Computed values

We ran optPBE-vdW on Au2PdHf (Pmmn, no. 59) and found that its D(E) averaged from about 0.4 eV below to about 0.4 eV above EF is 0.415 states/eV per atom.
When Bi3Pd8P (Cm, no. 8) is calculated with PBEsol, the D(E) averaged from about 0.4 eV below to about 0.4 eV above EF is 0.377 states/eV per atom.
When MoP (P-6m2, no. 187) is calculated with TM, the D(E) averaged from about 0.4 eV below to about 0.4 eV above EF is 0.409 states/eV per atom.
We ran HSE06 on neutral antisite nickel on the antimony sublattice in NiSbO2 (C222_1, no. 20) (32-atom supercell) and found that its D(E) averaged from about 0.4 eV below to about 0.4 eV above EF is 0.081 states/eV per atom, its spin polarization near the Fermi level is -93.27 %, its total magnetization of the cell is 11 μB and its max. atomic spin moment ms is 1.636 μB.
We ran PBEsol on a substitutional lanthanum impurity at the barium site (site 2 of 2) in Fe2NbBa3O9 (P-3m1, no. 164) (with 16.7% lanthanum) (remark: doubtful: the cells may differ in a second way, such as a distortion that only some of them made, so their differences needn't come from the stated change) and found that its D(E) averaged from about 0.4 eV below to about 0.4 eV above EF is 0.226 states/eV per atom, its spin polarization near the Fermi level is -80.88 %, its total magnetization of the cell is 13 μB and its max. atomic spin moment ms is 3.411 μB.
We ran LDA on Sn7LiRh4 (P1, no. 1) (dopant pair: middle) and found that its D(E) averaged from about 0.4 eV below to about 0.4 eV above EF is 0.457 states/eV per atom.
When Y3Mg8Ca (P3m1, no. 156) is calculated with HSE06, the D(E) averaged from about 0.4 eV below to about 0.4 eV above EF is 0.726 states/eV per atom.
When Pb substituting for Mg in Ba4Mg3 (Cmmm) (1 in 12) is calculated with PBEsol, the D(E) averaged from about 0.4 eV below to about 0.4 eV above EF is 1.251 states/eV per atom.
When a neutral C vacancy in Sn2Si5C (Pm) (32-atom cell) is calculated with PBEsol, the D(E) averaged from about 0.4 eV below to about 0.4 eV above EF is 0.231 states/eV per atom.
We ran HSE06 on a substitutional aluminum impurity at the cobalt site in CoCa2C2N2 (Ibam, no. 72) (1/4 substitution) and found that its D(E) averaged from about 0.4 eV below to about 0.4 eV above EF is 0.170 states/eV per atom.
We ran r2SCAN on a neutral Sr-on-Mg antisite (5-fold site) in Sr2Mg3GaSn4 (P-4m2) (30-atom cell) and found that its D(E) averaged from about 0.4 eV below to about 0.4 eV above EF is 0.242 states/eV per atom.
When PtPbAsO6 (P312) is calculated with PBEsol, the D(E) averaged from about 0.4 eV below to about 0.4 eV above EF is 0.396 states/eV per atom.
When a substitutional beryllium impurity at the copper site in CuSr2O3 (Immm, no. 71) (1/5 substitution) is calculated with HSE06 (remark: doubtful: the cell isn't fully relaxed), the D(E) averaged from about 0.4 eV below to about 0.4 eV above EF is 0.007 states/eV per atom.
We ran r2SCAN on a neutral Pd vacancy (site 1 of 2) in RuIrPd (P3m1) (54-atom cell) and found that its D(E) averaged from about 0.4 eV below to about 0.4 eV above EF is 1.008 states/eV per atom.
We ran r2SCAN on Pt6CrNb (P4/mmm, no. 123) and found that its D(E) averaged from about 0.4 eV below to about 0.4 eV above EF is 0.687 states/eV per atom, its spin polarization near the Fermi level is 45.35 % and its max. atomic spin moment ms is 3.565 μB.
When Sb substituting for Bi (3-fold site) in Bi4As3 (R-3m) (1 in 16) is calculated with LDA (remark: doubtful: it relaxed to a cell whose proportions differ from the given one's by over 8%), the D(E) averaged from about 0.4 eV below to about 0.4 eV above EF is 0.498 states/eV per atom.